Computed values

formula	symmetry	theory	result
Bi₁₁Sb	Pm	HSE06	theoretical band gap 0.00 eV
Cs₂HgTe₂	Ibam	PBE	volume 48.1 Å³ per atom
Fe₄HfN₅	R3m	r²SCAN	largest atomic moment 3.31 μB; magnetisation 0.00 T; size of the spin polarisation at Fermi level 0.0 %
LiCuF₄	P2₁/c	r²SCAN	volume 10.2 Å³ per atom
VP2O6	I-42d	r²SCAN+U	formation energy -2.28 eV per atom
BaMg₂CdPb₂	Amm2	r²SCAN	theoretical band gap 0.00 eV
CoFeO3	R-3	PBE	density 5.69 g/cm³; energy above competing phases 67 meV/atom; cohesive energy 4.95 eV/atom
wurtzite GaN	P63mc	PBE	magnetic moment 0.00 μB per atom
osmium trioxide difluoride	Ima2	r²SCAN+rVV10	formation energy -1.33 eV per atom
NaSrSb	F4̄3m	HSE06	theoretical least direct gap 2.24 eV
BaAg2TiSe4	Pma2	r²SCAN	density 4.89 g/cm³; energy above competing phases 27 meV/atom; cohesive energy 3.95 eV/atom
BaZn₂Bi₂	P4/nmm	r²SCAN	density 7.91 g/cm³; cohesive energy 2.33 eV/atom; states at Fermi level 0.33 per eV per atom